First-principles data

We ran optB88-vdW//rev-vdW-DF2 on the reaction Rh(C2H4)2(Cp)* + H* → Rh(C2H4)2* + CpH* on Rh(211) (remark: the same calculation in rev-vdW-DF2 missed its lab check; only an estimate, as no saddle converged) and found that its activation barrier with respect to the separately adsorbed reactants is 0.78 eV. We ran r2SCAN with HSE06 band edges on the Er_Ga defect in CuAu-ordered Ga0.5Al0.5As (ordered alloy) and found that its only stable charge state q is 0.00 e. When CH3C(O)CC(CH2)O* + O* -> CH3C(O)CC(CH)O* + OH* on Ir (211) is calculated with rev-vdW-DF2 (remark: this method missed its lab check), the activation barrier with respect to the separately adsorbed reactants is 1.53 eV. We ran rev-vdW-DF2 on Pd(100) with one Pd atom 1.9 Å below the surface replaced by I (remark: this method missed its lab check on pure metals) and found that its substitutional formation energy E_f (μ_I from gaseous HI minus 1/2 H2, μ_Pd from bulk solid Pd) is -0.03 eV and its impurity segregation energy, E(this site) − E(same site type 3.9 Å deep) is -0.13 eV. When an O atom (bonded to 3 In and 1 Zn at 2.13 to 2.20 Å) in a-InGaZnO4 (cooling rate 3 K/ps) (undefected host, quenched structure no. 5) is calculated with HSE06 on r2SCAN geometries (remark: such values missed their lab check; a learned potential made the glass), the ¹⁷O quadrupolar coupling constant C_Q is -3.03 MHz. When one H2O molecule in organosilicate glass (SiCOH) with one methyl group to each Si (modelled as Si22C22O33H66) is calculated with rev-vdW-DF2 on r2SCAN+rVV10 geometries (remark: not checked against measurements; the glass is a bond-switching model; in some cells a lower path may be missing), the median percolation barrier for permeation through 5 glass cells, each measured from the free gas is -0.03 eV and the migration barrier from the lowest-energy site to the highest saddle point on the most favorable path through the glass, median across 5 simulation cells is 0.48 eV. We ran r²SCAN on an O atom (bonded to 1 In and 2 Ga; 3.11 Å from the defect) at interstitial H (charge -1; as H on metal; nearest metals In at 1.9 Å, In at 2.3 Å, In at 2.7 Å, In at 3.2 Å and Ga at 3.4 Å) in amorphous In-Ga oxide (In:Ga = 1:1) (remark: such values missed their lab check; a learned potential made the glass; usually not the lowest form at this charge) and found that its ¹⁷O quadrupolar coupling constant C_Q is 6.41 MHz and its asymmetry parameter of the nuclear quadrupole interaction is 0.43. When the reaction O-H* + SiMe2(NMe2)2 → O-SiMe2(NMe2)* + HNMe2 (SiMe2(NMe2)2 = bis(dimethylamino)dimethylsilane) on OH-terminated amorphous Ta2O5 (4.7 OH nm⁻²) (surface cell area 1.27 nm², p = 10 Pa) is calculated with transition-state theory on rev-vdW-DF2//r2SCAN+rVV10 (remark: this method missed its lab check on sticking probabilities; a lower path may exist; one patch of a glass that a learned potential made; the saddle may be that of another motion; the slab has a lower form; with estimated vibrations), the kB T² d ln k/dT for the reaction from the adsorbed state at 250 °C is 0.44 eV, the log10[k(250 °C)/s⁻¹] for the adsorbed precursor state reacting is 10.2, the log10 of the rate constant of the reverse reaction in s⁻¹ at 250 °C is 4.2 and the log10 of the reactive sticking probability at 250 °C is 0.0. We ran r2SCAN + a Boltzmann size-effect model on PdAl2 (Fm-3m) ((110) top surface, current along [1-10], single crystal with fully diffuse surfaces) (remark: not checked against measurements; its bulk resistivity comes from a calculation that missed its lab check) and found that its electrical resistivity at T = 295 K for a square cross-section interconnect line with 5 nm width is 23.1 μΩ cm, its electrical resistivity at T = 295 K for a square cross-section interconnect line with 10 nm width is 14.4 μΩ cm and its electrical resistivity at T = 295 K for a square cross-section interconnect line with 20 nm width is 10.0 μΩ cm. When wurtzite AlN alloyed with Y at 33.3% of the cation sites ((0001) thin film under -2% biaxial strain, one quasirandom Al32Y16N48 supercell) is calculated with r²SCAN (remark: the same calculation in r2SCAN+rVV10 missed its lab check), the high-frequency dielectric constant perpendicular to the c axis is 5.16 and the high-frequency dielectric constant parallel to the c axis is 5.23. We ran LAK on r2SCAN geometries on an H atom (neighbours In at 1.75 Å (which has 5 O), In at 2.26 Å (5 O); nearest O at 2.33 and 2.45 Å) at interstitial H (charge -1; as H on metal; nearest metals In at 1.8 Å, In at 2.3 Å, In at 2.5 Å, In at 2.5 Å and In at 3.2 Å) in amorphous-phase In2O3 (remark: such values missed their lab check, which had only other elements; a learned potential made the glass; usually not the lowest form at this charge) and found that its nuclear quadrupole coupling constant C_Q of ²H is 0.063 MHz and its asymmetry parameter of the nuclear quadrupole interaction is 0.02. We ran rev-vdW-DF2 on W(OH)Cl4 adsorbed on Si-terminated t-WSi2(112) (remark: the surface itself rearranges; some starts fell apart, so it may be short-lived) and found that its d_min(W–Si), adsorbate W to surface Si is 2.46 Å, its shortest bond from adsorbate W to surface W is 3.16 Å, its d_min(Cl–Si), adsorbate Cl to surface Si is 2.19 Å, its d_min(O–Si), adsorbate O to surface Si is 1.76 Å, its largest W-Cl bond length inside the adsorbate is 2.68 Å and its W–O bond distance in the adsorbate is 2.16 Å.